According to DFT-r2SCAN, a phosphorus interstitial (P_i) in Mo [Im-3m] (energetically preferred site, P with 6 neighboring Mo) has a shortest P-Mo interatomic distance of 2.16 Å and a P offset from the nearest ideal Mo position of 1.58 Å.